Computed values

At the PBEsol level, a single palladium adatom at the B-type step edge, with its triangular microfacet, on titanium (0001) (remark: the same calculation in r2SCAN+rVV10 missed its lab check on barriers) shows a hopping activation energy on the upper side of the step, on the terrace of 0.174 eV, an activation energy for adatom hopping along the foot of the step of 0.015 eV, an activation energy for hopping down over the step edge, starting at the upper edge of 1.217 eV, an additional step-edge barrier for hopping down, taken as descent saddle energy minus terrace saddle energy of 1.118 eV, a step-down diffusion barrier via atomic exchange, relative to the upper-edge site of 0.303 eV and a ΔEES for the exchange mechanism, ETS(descent) − ETS(terrace) of 0.204 eV.

At the r²SCAN+rVV10 level, a single chromium adatom at the B-type step edge, with its triangular microfacet, on palladium (111) (remark: this method missed its lab check on barriers; the adatom is metastable, as it's lower once it enters or rearranges the surface; the slab's magnetism may be an artefact) shows a hopping activation energy on the upper side of the step, on the terrace of 0.059 eV, an activation energy for adatom hopping along the foot of the step of 0.432 eV, an activation energy for hopping down over the step edge, starting at the upper edge of 0.646 eV, an additional step-edge barrier for hopping down, taken as descent saddle energy minus terrace saddle energy of 0.642 eV, a step-down diffusion barrier via atomic exchange, relative to the upper-edge site of 0.215 eV and a ΔEES for the exchange mechanism, ETS(descent) − ETS(terrace) of 0.211 eV.

At the r²SCAN+rVV10 level, a single Ti adatom at an A step (with a square microfacet) of Pt(111) (remark: this method missed its lab check on barriers; the slab's magnetism may be an artefact) shows a hopping activation energy on the upper side of the step, on the terrace of 0.206 eV, an activation energy for adatom hopping along the foot of the step of 0.839 eV and a ΔEES for the exchange mechanism, ETS(descent) − ETS(terrace) of -0.034 eV.

At the PBEsol level, Ir adatom at a close-packed Au(100) step (remark: the same calculation in r2SCAN+rVV10 missed its lab check on barriers; the adatom is metastable, as it's lower once it enters or rearranges the surface; it may sink or react before it hops; functionals disagree on its spin) shows a hopping activation energy on the upper side of the step, on the terrace of 1.587 eV, an activation energy for adatom hopping along the foot of the step of 0.877 eV, an activation energy for hopping down over the step edge, starting at the upper edge of 1.955 eV, an additional step-edge barrier for hopping down, taken as descent saddle energy minus terrace saddle energy of 0.282 eV, a step-down diffusion barrier via atomic exchange, relative to the upper-edge site of 0.205 eV and a ΔEES for the exchange mechanism, ETS(descent) − ETS(terrace) of -1.468 eV.

At the PBEsol level, a single nickel adatom at the B-type step edge, with its triangular microfacet, on magnesium (0001) (remark: the same calculation in r2SCAN+rVV10 missed its lab check on barriers; the adatom is metastable, as it's lower once it enters or rearranges the surface) shows a hopping activation energy on the upper side of the step, on the terrace of 0.127 eV, an activation energy for adatom hopping along the foot of the step of 0.316 eV, an activation energy for hopping down over the step edge, starting at the upper edge of 0.602 eV and an additional step-edge barrier for hopping down, taken as descent saddle energy minus terrace saddle energy of 0.475 eV.

According to RPBE, the isolated Bi adatom on Co(0001) at an A step (square microfacet) (remark: the same calculation in r2SCAN+rVV10 missed its lab check on barriers) has a hopping activation energy on the upper side of the step, on the terrace of 0.055 eV, an activation energy for adatom hopping along the foot of the step of 0.257 eV, an activation energy for hopping down over the step edge, starting at the upper edge of 0.523 eV, an additional step-edge barrier for hopping down, taken as descent saddle energy minus terrace saddle energy of 0.460 eV, a step-down diffusion barrier via atomic exchange, relative to the upper-edge site of 0.493 eV and a ΔEES for the exchange mechanism, ETS(descent) − ETS(terrace) of 0.430 eV.